First-principles data

1. γ-germanium(II) selenide (P6₃mc): r2SCAN+D4 interlayer sliding barrier 1.19 meV/Å^2